t-ZrO2(001) with a face-centered cubic Pt(100) overlayer, coincidence cell 2 by r²SCAN+rVV10 (remark: this method failed a lab check: work of separation) → work of separation 1.50 J/m²
hexagonal MgTe(10-10) with a monoclinic HfZrO4(001) [ferroelectric hafnia (100)] overlayer by r²SCAN+rVV10 → work of separation 0.587 J/m², shortest distance across 2.00 Å, interface dipole -0.293 eV
t-ZrO2(100) with a cubic CoGa(111) overlayer by r²SCAN+rVV10 (remark: this method failed a lab check: work of separation) → work of separation 2.07 J/m²
P6/mmm LaGa2(10-11) on P42/mnm IrO2(110) by r²SCAN+rVV10 → work of separation 3.16 J/m², shortest distance across 1.96 Å, contact potential -2.33 eV